Calculated properties

DFT (PBEsol) gives Ru diffusion along the coincidence interface of Cu(111) with Si-terminated 3C-SiC(111) (surface cell ratio 13:9, misorientation 13.9°, ε1 = -1.4% and ε2 = -1.4% in SiC) (remark: the same calculation in r2SCAN missed its lab check; an idealized interface; may depend on the cell's width) a relative stability of the Ru_Cu–V_Cu pair (energy above the most stable Ru state there) of 1.04 eV.